DFT results

formula  symmetry  theory  result
Pt2CoGe  Fmmm  r2SCAN meta-GGA  average Bader volume of Pt 17.2 Å³; average Bader volume of Co 10.4 Å³; average Bader volume of Ge 11.6 Å³
Cs2Mo3As3  P-6m2  r2SCAN+rVV10  Cs 5p orbital occupancy per atom 5.9; occupied Cs 5p band center relative to the Fermi level -9.62 eV; Mo 4d orbital occupancy per atom 5.2; occupied Mo 4d band center relative to the Fermi level -2.24 eV; As 4s orbital occupancy per atom 1.7; occupied As 4s band center relative to the Fermi level -10.64 eV